Calculated properties

monoclinic O64Sc15Ta16Y (C2, No. 5) was studied in r2SCAN, where its magnetization M equals 0.0 μ_B/atom.
tetragonal MnSe5Sn4 (I4, No. 79) was studied in r2SCAN, where its magnetization M equals 0.0 μ_B/atom.
monoclinic NbO32Sc7V8 (C2, No. 5) was studied in r2SCAN, where its magnetization M equals 0.0 μ_B/atom.
RbIn (R-3m) was studied in r2SCAN (remark: the magnetic order is undecided), where its magnetization M equals 0.0 μ_B/atom.